According to r2SCAN, monoclinic Sc2RuSi2 (C2/m) has a mean vibrational wavenumber of the Sc sublattice of 197 cm-1, a mean vibrational wavenumber of the Ru sublattice of 181 cm-1 and a mean vibrational wavenumber of the Si sublattice of 313 cm-1.

According to HSE06 + spin-orbit coupling, holes in Cs2Zn3S4 (Ibam) has a thermoelectric power (TEP) at 900 K with doping of 1e+18 per cubic centimetre of 778 uV/K, a thermoelectric power (TEP) at 900 K with doping of 1e+19 per cubic centimetre of 579 uV/K, a thermoelectric power (TEP) at 900 K with doping of 1e+20 per cubic centimetre of 382 uV/K and a thermoelectric power (TEP) at 900 K with doping of 1e+21 per cubic centimetre of 194 uV/K.

At the r²SCAN + spin-orbit coupling level, electrons in Ba2MgB6O12 (R-3) shows a thermoelectric power (TEP) at 900 K with doping of 1e+18 per cubic centimetre of -583 uV/K, a thermoelectric power (TEP) at 900 K with doping of 1e+19 per cubic centimetre of -387 uV/K, a thermoelectric power (TEP) at 900 K with doping of 1e+20 per cubic centimetre of -206 uV/K and a thermoelectric power (TEP) at 900 K with doping of 1e+21 per cubic centimetre of -100 uV/K.

At the r2SCAN level, CuAlTeS (I212121) shows a 1D u_rms(Cu) at 298 K of 0.133 Å, a 1D u_rms(Al) at 298 K of 0.099 Å, a 1D u_rms(Te) at 298 K of 0.096 Å and a 1D u_rms(S) at 298 K of 0.097 Å.

At the HSE06 level, triclinic Sr3Ga3N5 (P-1) shows an optical permittivity ε_opt of 5.27, a n of 2.30, a double refraction of 0.046, a sub-bandgap reflectance of 0.155 and an electronic polarizability of 23.6 Å³ per formula unit.

According to r²SCAN + spin-orbit coupling, electrons in orthorhombic Sr3Al2Ge2 (Immm) (remark: The undoped crystal's own electrons and holes change the coefficient by 10 μV/K or more up to 10²¹ per cm³ at 300 K, up to 10²¹ at 600 K and up to 10²¹ at 900 K, and the second set's often at heavier doping and lower temperature too. Those values hang on the overlap, and on giving electrons and holes the same relaxation time. r2SCAN can close a real gap. HSE06 gives these bands no gap) has a thermoelectric power (TEP) at 900 K with doping of 1e+18 per cubic centimetre of -8 uV/K, a thermoelectric power (TEP) at 900 K with doping of 1e+19 per cubic centimetre of -8 uV/K, a thermoelectric power (TEP) at 900 K with doping of 1e+20 per cubic centimetre of -8 uV/K and a thermoelectric power (TEP) at 900 K with doping of 1e+21 per cubic centimetre of -6 uV/K.

At the HSE06 level, monoclinic Ba3AgNb2O9 (C2/m) shows an optical permittivity ε_opt of 5.01, a n of 2.24, a double refraction of 0.234, a sub-bandgap reflectance of 0.146 and an electronic polarizability of 29.8 Å³ per formula unit.

According to r2SCAN, tetragonal LiCa2C3H (P4/mbm) has a static dielectric constant κ of 34.7.